Crystal & Symmetry & Theory & Result \\
\hline
Rb2TmInI6 & R-3 & r2SCAN+rVV10 shifted to the HSE06 gap & refractive index at 589 nm (across c) 2.14; refractive index at 589 nm (along c) 2.08 \\
Mn2InCr3Se8 & R-3m & r2SCAN shifted to the HSE06 gap & refractive index at 589 nm (across c) 3.77; refractive index at 589 nm (along c) 3.76 \\
Rb5PdPoO2 & P4/mmm & r2SCAN+rVV10 shifted to the HSE06 gap & refractive index at 589 nm (across c) 1.93; refractive index at 589 nm (along c) 2.10 \\
BiSbCl & C2/m & r2SCAN shifted to the HSE06 gap+SOC & refractive index at 589 nm (nearly perpendicular to the bc plane) 3.71; refractive index at 589 nm (at 5° from c) 4.02; refractive index at 589 nm (along b) 4.28 \\